DFT results

Crystal & System & Method & Remark & Quadrupole coupling C_Q of ¹⁷O [MHz] \\
\hline
InGaZnO$_{4}$ in the amorphous state & O atom (bonded to 2 In and 2 Zn; to 2 In and 1 Zn without the defect; 3.00 Å from the defect) at interstitial H (charge -1; as H on metal; nearest metals In at 1.9 Å, Zn at 2.1 Å, Ga at 2.1 Å, Zn at 2.3 Å and In at 3.1 Å) & HSE06 on r²SCAN geometries & such values missed their lab check; a learned potential made the glass; usually not the lowest form at this charge & 2.79 \\